Computed values

Formula; Symmetry; Functional; Bulk modulus [GPa]
SnGe2C3Si2; P1; SevenNet-0 (machine-learned potential); 141
calcium yttrium selenide CaYSe2; P4/mmm; MACE-MPA-0 (machine-learned potential); 62
tin silicide Sn3Si2; R3m; PET-OMAD-S (machine-learned potential); 53
lanthanum palladium germanide La2PdGe2; C2/m; PET-OMAD-S (machine-learned potential); 74